First-principles data

Crystal & Symmetry & System & Theory & n-type Seebeck coefficient S (10¹⁹ cm⁻³, 600 K, AMSET) [uV/K] \\
\hline
LiScTe2 & R-3m & temperature: 600, bands: hse06, carriers: electrons, doping: 19 & AMSET without the carriers' screening of phonons (r2SCAN's bands fitted to HSE06's, with spin-orbit coupling) & -414 \\
AgNa$_{2}$Sb & No. 63 & - & AMSET in r2SCAN with spin-orbit coupling & -362 \\